We ran DD-r2SCANH with spin-orbit coupling on rhombohedral Na$_3$LuF$_6$ [R3] and found that its difference between the lowest direct and fundamental band gaps (E$_{dir}$ − E$_g$) in DD-r2SCANH is 0.00 eV. When tetragonal ordered BeSn$_{0.5}$Ge$_{0.5}$As$_2$ [I$\bar{4}$] is calculated with DD-r2SCANH with spin-orbit coupling, the difference between the lowest direct and fundamental band gaps (E$_{dir}$ − E$_g$) in DD-r2SCANH is 0.30 eV. When trigonal ordered CdTe$_{0.8}$Se$_{0.2}$ [P3m1] is calculated with DD-r2SCANH with spin-orbit coupling, the difference between the lowest direct and fundamental band gaps (E$_{dir}$ − E$_g$) in DD-r2SCANH is 0.00 eV. We ran DD-r2SCANH with spin-orbit coupling on orthorhombic ordered Mg$_{0.4}$Zn$_{0.6}$Se$_{0.2}$S$_{0.8}$ [Imm2] and found that its difference between the lowest direct and fundamental band gaps (E$_{dir}$ − E$_g$) in DD-r2SCANH is 0.00 eV. We ran DD-r2SCANH with spin-orbit coupling on rhombohedral Tl$_2$GeTeO$_6$ [R3] and found that its difference between the lowest direct and fundamental band gaps (E$_{dir}$ − E$_g$) in DD-r2SCANH is 0.18 eV. We ran DD-r2SCANH with spin-orbit coupling on monoclinic RbV$_3$O$_8$ [P2$_1$/m] and found that its difference between the lowest direct and fundamental band gaps (E$_{dir}$ − E$_g$) in DD-r2SCANH is 0.14 eV. We ran DD-r2SCANH with spin-orbit coupling on tetragonal Sr$_2$HfO$_4$ [P4$_2$/ncm] and found that its difference between the lowest direct and fundamental band gaps (E$_{dir}$ − E$_g$) in DD-r2SCANH is 0.04 eV. When AlAsO4 [I-4] is calculated with DD-r2SCANH with spin-orbit coupling, the difference between the lowest direct and fundamental band gaps (E$_{dir}$ − E$_g$) in DD-r2SCANH is 0.00 eV. We ran DD-r2SCANH on monoclinic calcium metavanadate [C2/m] and found that its difference between the lowest direct and fundamental band gaps (E$_{dir}$ − E$_g$) in DD-r2SCANH is 0.04 eV. We ran DD-r2SCANH with spin-orbit coupling on hexagonal antiperovskite Ba$_3$SbN and found that its difference between the lowest direct and fundamental band gaps (E$_{dir}$ − E$_g$) in DD-r2SCANH is 0.00 eV. When tetragonal ordered Mg$_{0.5}$Hg$_{0.25}$Zn$_{0.25}$Se [I$\bar{4}$2m] is calculated with DD-r2SCANH with spin-orbit coupling, the difference between the lowest direct and fundamental band gaps (E$_{dir}$ − E$_g$) in DD-r2SCANH is 0.00 eV. When LiAsF6 [R-3] is calculated with DD-r2SCANH with spin-orbit coupling, the difference between the lowest direct and fundamental band gaps (E$_{dir}$ − E$_g$) in DD-r2SCANH is 0.05 eV.